Simulation summary

Within HISS + transition-state theory with a kT/h prefactor, V_O near the SiO$_{2}$/4H-SiC interface, polar (0001) and (000-1) faces (3.1 Å into the amorphous SiO2 from interface 1, the Si face, (0001), of 4H-SiC against SiO2, total charge 0, reaction: Si-Si + a free H atom → Si• + H-Si, or a bridge of H) (remark: one path at one site in one model; not checked against measurements) is found to have a decadic logarithm of the ZPVE-corrected rate constant of the reverse reaction in s⁻¹ at 125 °C of -16.1 and a decadic logarithm of the ZPVE-corrected rate constant of the reverse reaction in s⁻¹ at 400 °C of -4.0.

a regular N site near the Si$_{4}$O$_{5}$N$_{2}$/Si(001) interface (0.6 Å into the Si from interface 1, total charge +1, reaction: H in a bond of the channel → H on the interface's N) was studied in HSE06 + transition-state theory with a kT/h prefactor (remark: one path at one site in one model; the products have a lower arrangement; not checked against measurements), where its decadic logarithm of the ZPVE-corrected rate constant of the reverse reaction in s⁻¹ at 125 °C equals -0.3 and its decadic logarithm of the ZPVE-corrected rate constant of the reverse reaction in s⁻¹ at 400 °C equals 5.3.